Simulation summary

r2SCAN meta-GGA predicts that tetragonal BaMnSn [P4/nmm] has a maximum site-projected spin moment of 4.393 μB.

HSE06 hybrid DFT predicts that Ti4S3O3 [C2] has a maximum site-projected spin moment of 0.784 μB.

M08-HX gives orthorhombic FeAs<sub>2</sub>O [Pmc2<sub>1</sub>] (-3.6% uniaxial strain parallel to [100]) a maximum site-projected spin moment of 3.656 μB.

Experimentally, Ni2GeO4 (Fd-3m) has an ordered moment of 2.2 μB (cubic, for Ni, 4.2 K). optB88-vdW+U gives spinel Ni<sub>2</sub>GeO<sub>4</sub> a maximum site-projected spin moment of 1.754 μB.